First-principles data

formula & space group & system & measured & theory & remark & result \\
\hline
Ti3CN2 & Cmcm & (110) surface, 8.0 Å film & - & HISS & - & theoretical energy band gap 0.00 eV \\
ZrMo$_2$N$_3$ & #193 & neutral point defect Mo$_\text{Zr}$, calculated in a cell of 36 atoms & - & PBEsol & - & electronic density of states near the Fermi level (within about 0.4 eV) 0.440 states/eV per atom \\
Co$_2$AuCu$_3$Sn$_6$ & #149 & point defect Fe$_\text{Co}$ (next to 2 Cu and 6 Sn), 1/6 substitution & - & r²SCAN & doubtful: it includes the strain energy of another functional's geometry & substitution energy 0.47 eV \\
PtTiNb$_2$S$_8$ & #156 & neutral point defect O$_\text{i}$, calculated in a cell of 36 atoms & - & r2SCAN+D3(BJ) & - & maximum displacement of a host atom from its unrelaxed position 0.322 Å \\
Ir$_5$Ge$_7$ & #107 & neutral point defect Ge$_\text{Ir}$ (10-fold site), 36-site supercell, μ_Ge at the Ge-rich limit & - & HSE06 & doubtful: it includes the strain energy of another functional's geometry & E$_{form}$ 0.33 eV \\
Cd5S3Te2 & Imm2 & (100) surface, 4.3 Å film & - & PBEsol & - & surface energy per unit area 0.28 J m-2 \\
Rh$_3$Ni$_2$CuAl$_6$ & #12 & - & - & MACE-MPA-0 (machine-learned potential) & - & lowest zone-centre optic mode frequency (negative when imaginary) 80.11 cm⁻¹ \\
Hf$_5$Al$_{11}$ & #99 & point defect Zn$_\text{Al}$ (site 2 of 7), 1/22 substitution & - & HSE12 & - & electronic density of states near the Fermi level (within about 0.4 eV) 0.262 states/eV per atom \\
Pt2AuZn6 & C2/m & (010) surface, 3.8 Å film & - & PBEsol & - & theoretical energy band gap 0.00 eV \\
RuNiCu & #156 & point defect Ir$_\text{Ru}$, 1/9 substitution & - & HISS & - & electronic density of states near the Fermi level (within about 0.4 eV) 0.626 states/eV per atom \\
Ni8Cu3 & C2/m & - & - & PBEsol & - & compression modulus 212 GPa \\
Cs$_3$SbTe$_3$ & #160 & point defect Ge$_\text{Sb}$, 1/4 substitution & - & PBEsol & - & total spin moment per cell 1 Bohr magnetons; highest spin magnetic moment among all atomic sites 0.177 Bohr magnetons \\
NaCuAgPS$_4$ & #82 & - & - & PBEsol & - & density 3.691 g/cm^3; average nearest-neighbor distance 2.237 Å; a 5.939 Å; c lattice constant 9.022 Å; mean Cu–neighbor distance (4 nearest neighbors) 2.272 Å; mean Ag–neighbor distance (4 nearest neighbors) 2.522 Å \\
PtPd$_4$Cu$_4$(001) surface & #139 & slab thickness = 7.4 Å & - & PBEsol & - & vacuum work function 5.08 eV \\
ScAlN2 & P3m1 & (11-20) surface, 6.6 Å film & - & HSE12 & - & theoretical energy band gap 3.65 eV \\
W$_3$Mo$_2$(0001) surface & #166 & slab thickness = 4.5 Å & - & MS-PBEl & doubtful: it includes the strain energy of another functional's geometry & surface energy per unit area 3.64 J m-2 \\
AgInTe2 & Pna21 & (010) surface, 13.6 Å film & - & HSE06 & - & average nearest-neighbor distance 2.766 Å; height difference between the highest and lowest nuclei in the film 12.34 Å; shortest interatomic contact 2.671 Å \\
InAl$_3$P$_2$As$_2$ & #156 & neutral point defect Al$_\text{In}$, calculated in a cell of 72 atoms & - & HSE06 & - & theoretical largest E$_g$ near the Fermi energy 2.358 eV; theoretical energy gap between occupied and unoccupied states 2.358 eV \\
Hf$_2$Ti$_2$Se$_5$Te$_3$ & #6 & nanosheet, thickness 1 layer & - & r²SCAN & - & electronic density of states near the Fermi level (within about 0.2 eV) 0.279 states/eV per atom \\
MgPdGa & - & (10$\bar{1}$0) slab, approximately 8 Å thick, indexed in the ordered unit cell, with Al on the outermost Ga sites & - & PBEsol & - & electronic density of states near the Fermi level (within about 0.2 eV) 0.436 states/eV per atom \\
FePtCu(100) surface & #44 & slab thickness = 6.7 Å & - & HSE06 & - & net spin moment 1.26 μB per atom \\
cobalt(II) selenide & #166 & - & CoSe (P63/mmc): formation enthalpy -14.6 kcal/mol (298 K) & rVV10 & - & E$_f$ -0.15 eV per atom \\
Ga$_3$AlP$_2$Sb$_2$ & #38 & neutral point defect V$_\text{P}$ (next to 4 Ga), calculated in a cell of 32 atoms & - & r²SCAN & - & theoretical energy gap between occupied and unoccupied states 0.000 eV \\
Bi$_3$SbSeTe$_5$ & #8 & - & - & r2SCAN+D3(BJ) & - & a 7.488 Å; lattice parameter b 4.323 Å; c lattice constant 20.74 Å \\
HfRh6Al5 & Cmmm & (010) surface, 6.3 Å film & - & r²SCAN & doubtful & electronic density of states near the Fermi level (within about 0.2 eV) 0.686 states/eV per atom \\
V$_4$CrW & #10 & - & - & HSE06 & - & theoretical energy band gap 0.00 eV \\
TiVO$_4$(010) surface & #44 & slab thickness = 7.5 Å & - & r²SCAN & - & highest spin magnetic moment among all atomic sites 0.825 Bohr magnetons \\
Ca$_2$Pd$_2$Bi & - & (100) slab, approximately 8 Å thick, indexed in the ordered unit cell, with Mg on the outermost Ca sites & - & MS1 & - & vacuum work function 3.54 eV \\
HfTe$_4$(110) surface & #124 & slab thickness = 9.2 Å & - & PBEsol & - & surface energy per unit area 0.19 J m-2 \\
KVS$_2$O$_8$ & #148 & neutral point defect v$_\text{S}$, calculated in a cell of 36 atoms & - & HSE06 & - & theoretical energy gap between occupied and unoccupied states 0.556 eV; total spin moment per cell 4 Bohr magnetons; highest spin magnetic moment among all atomic sites 1.893 Bohr magnetons \\
KV$_2$Br$_2$Cl$_4$ & #5 & - & - & LDA & doubtful: it includes the strain energy of another functional's geometry & mixing enthalpy with respect to P$\bar{3}$1m KV$_2$Cl$_6$ and P$\bar{3}$1m KV$_2$Br$_6$ 0.035 meV per atom \\
magnesium telluride(010) surface & #59 & slab thickness = 7.0 Å & - & HISS+SOC & - & VBM depth below vacuum 6.27 eV \\